First-principles data

According to r2SCAN + Kubo-Greenwood on PBEsol geometries, random substitution of copper by ruthenium in Al2 Cu1 (space group I4/mcm) (2.9 defects per 100 lattice sites, i.e. 9% of the Cu sublattice, static lattice, directionally averaged) has a residual (zero-temperature) resistivity of 19.8 uOhm cm and a ratio of residual resistivity ρ$_0$ to defect content of 6.9 μΩ cm per % of sites.

At the r2SCAN + Kubo-Greenwood on PBEsol geometries level, randomly placed Si vacancies in CoSi2 (space group Fm-3m) (12.1 per 100 lattice sites, or 18% of the Si sites, begun with parallel moments, atoms at rest, averaged over directions, two spin channels in parallel) (remark: spin mixing could raise it; the true value may be far higher, owing to localization; the lattice partly rebuilt itself on relaxing; a cell changed shape, which a film might not allow; not fully relaxed; this functional tends to overestimate metals' moments) shows a residual (zero-temperature) resistivity of 311 uOhm cm and a ratio of residual resistivity ρ$_0$ to defect content of 26 μΩ cm per % of sites.

At the LDA + Kubo-Greenwood on PBEsol geometries level, randomly distributed Si vacancies in Si1 V3 (space group Pm$\bar{3}$n) (defects on 6.2 out of 100 sites in the crystal or 25% of silicon positions, ferromagnetic start, no atomic motion, orientational average, majority and minority spins conducting in parallel) (remark: spin mixing could raise it; may be somewhat high, as the method gives the perfect crystal a resistivity too; many defects may have changed form on relaxing) shows a residual (zero-temperature) resistivity of 96.5 uOhm cm and a ratio of residual resistivity ρ$_0$ to defect content of 15 μΩ cm per % of sites.

According to PBEsol + Kubo-Greenwood, random substitution of aluminum by silicon in Al1 Ni1 (space group Pm$\bar{3}$m) (6.1 defects per 100 lattice sites, i.e. 12% of the Al sublattice, static lattice, directionally averaged) has a residual (zero-temperature) resistivity of 3.5 uOhm cm and a ratio of residual resistivity ρ$_0$ to defect content of 0.57 μΩ cm per % of sites.

At the LDA + Kubo-Greenwood on PBEsol geometries level, random substitution of ruthenium by niobium in Ru (space group P6$_3$/mmc) (defect-to-lattice-site ratio 3.1:100, frozen ions, orientationally averaged) shows a residual (zero-temperature) resistivity of 7.5 uOhm cm and a ratio of residual resistivity ρ$_0$ to defect content of 2.4 μΩ cm per % of sites.

According to PBEsol + Kubo-Greenwood, randomly placed F atoms on Si sites in TiSi2 (space group Fddd) (6.2 per 100 lattice sites, or 9% of the Si sites, atoms at rest, averaged over directions) (remark: many defects may have changed form on relaxing) has a residual (zero-temperature) resistivity of 140 uOhm cm and a ratio of residual resistivity ρ$_0$ to defect content of 23 μΩ cm per % of sites.

According to PBEsol + Kubo-Greenwood, randomly placed S atoms on Cu sites in Cu (space group Fm-3m) (2.9 per 100 lattice sites, atoms at rest, averaged over directions) has a residual (zero-temperature) resistivity of 21.9 uOhm cm and a ratio of residual resistivity ρ$_0$ to defect content of 7.6 μΩ cm per % of sites.